DFT results

compound  symmetry  method  enthalpy of mixing ΔH_mix from the I-4 end members Hg2GePbP4 and Mg2GePbP4 [meV/atom]
tetragonal MgHgGePbP4  I-4, tetragonal  rSCAN  1.056